{"formula": "orthorhombic lead bismuth oxyiodide", "sg": "Cmcm", "xc": "r²SCAN", "rise of pressure for each kelvin at fixed volume and 300 K by r2SCAN [MPa/K]": 2.39, "adiabatic warming under pressure at 300 K by r2SCAN [K/GPa]": 10.7}
{"formula": "half-Heusler ZrCoSb", "xc": "r²SCAN", "rise of pressure for each kelvin at fixed volume and 300 K by r2SCAN [MPa/K]": 3.36, "absolute value of the mean linear thermal expansion at 300 K by r2SCAN [10⁻⁶/K]": 7.8}
{"formula": "marcasite-type RuSb2", "sg": "Pnnm", "xc": "r²SCAN", "rise of pressure for each kelvin at fixed volume and 300 K by r2SCAN [MPa/K]": 2.66, "absolute value of the mean linear thermal expansion at 300 K by r2SCAN [10⁻⁶/K]": 7.3}
{"formula": "half-Heusler TaFeSb", "xc": "r²SCAN", "rise of pressure for each kelvin at fixed volume and 300 K by r2SCAN [MPa/K]": 3.57, "absolute value of the mean linear thermal expansion at 300 K by r2SCAN [10⁻⁶/K]": 6.3}
{"formula": "orthorhombic Na₂AuAs", "sg": "Cmcm", "xc": "r²SCAN", "rise of pressure for each kelvin at fixed volume and 300 K by r2SCAN [MPa/K]": 2.86}